1. triclinic MgMn2P2O8F2 (space group P-1), neutral missing Mn atom (site 1 of 2), calculated in a cell of 30 atoms: DD-RSH-CAM calculated widest gap in the density of states around EF 3.158 eV, calculated highest occupied to lowest unoccupied eigenvalue gap 3.158 eV, net spin magnetic moment per cell 3 μ_B, largest atomic spin magnetic moment 3.008 μ_B
2. monoclinic MnAlB (space group P2/m): hybrid DFT (HSE06) cell volume per atom 10.7 Å^3/atom